Simulation summary

wurtzite AlN (space group P63mc), Hf on Al's site next to Y on Al's site, charge 0, spin 1/2, about C1 symmetry, nucleus: Al with 4 N at 1.88 to 1.89 Å, 5.31 Å from the atom with the most spin; HSE (remark: the isotropic part lacks core polarization); ²⁷Al Fermi contact coupling A<sub>iso</sub> 21.5 MHz; ²⁷Al anisotropic hyperfine constant b (A∥ = a + 2b) 0.97 MHz